Calculated properties

interstitial oxygen near the interface between SiO₂ and Si(111), 2.9 Å into amorphous SiO₂ from interface 1, bonded to 1 O + 1 Si at charge 0 and to 2 Si at charge -2 | HSE06 hybrid DFT (remark: one site in one model; includes a wider rearrangement of the stack; this method missed its lab check) | (0/-2) charge transition level above the Si VBM 0.12 eV | E_CBM(Si) − ε(0/-2) 1.00 eV | E_t − E_v (0/-2), a-SiO₂ 3.66 eV | thermodynamic transition level (0/-2), energy below the conduction band minimum of amorphous SiO₂ 3.81 eV
an O vacancy with added 2 H near the interface of HfO2/SiO2 on Si(001), 0.1 Å into the amorphous SiO2 from interface 1, the upper (001) face of Si against SiO2 | HISS (remark: one site in one model; one charge is only metastable; the passivant doesn't stay bonded at the defect; the same calculation in HSE06 missed its lab check) | (+2/0) charge transition level above the Si VBM -1.00 eV | (+1/0) charge transition level above the Si VBM -2.18 eV